DFT results

The neutral hafnium vacancy (3-fold site) in Hf₃C₂Sb [P6₃/mmc] (48-atom cell) was studied in DFT-PBEsol, where its density of states within about 0.4 eV of the Fermi level equals 0.324 states/eV per atom. Within DFT-r2SCAN, PdSi2P3 [Imm2] is found to have a density of states within about 0.4 eV of the Fermi level of 0.137 states/eV per atom. Within r2SCAN+SOC, indium at the silicon position (9-fold site) in scandium rhodium silicide (ScRh₃Si₇) [R3̄c] (1 in 28) is found to have a density of states within about 0.4 eV of the Fermi level of 0.104 states/eV per atom. Arsenic at the antimony position in Ba₂SbTe₅ [I4mm] (1 in 4) was studied in optB88-vdW, where its density of states within about 0.4 eV of the Fermi level equals 0.280 states/eV per atom.